DFT results

With DFT (r2SCAN), we obtain for V12MnAl3 (space group Pmmm) a mean density of states in a window of roughly ±0.4 eV centred on EF of 1.087 states/eV per atom.
With DFT-PBEsol, we obtain for the point defect P_N (next to 3 Nb and 3 Zr) in zirconium tantalum niobium nitride Zr2TaNb3N6 (space group #6) (1-in-12 replacement) (remark: doubtful: it relaxed to a cell whose proportions differ from the given one's by over 8%) a mean density of states in a window of roughly ±0.4 eV centred on EF of 0.345 states/eV per atom.
Calculations on the point defect Ti_Sc (7-fold site) in Sc4Ir3 intermetallic (space group #166) (1-in-16 replacement) with DFT (r2SCAN) yield a mean density of states in a window of roughly ±0.4 eV centred on EF of 0.496 states/eV per atom.
Calculations on the point defect C_N (site 2 of 7) in hafnium zirconium titanium nitride HfZr4Ti2N7 (space group #160) (doped with 14.3% carbon) with optB88-vdW yield a mean density of states in a window of roughly ±0.4 eV centred on EF of 0.348 states/eV per atom.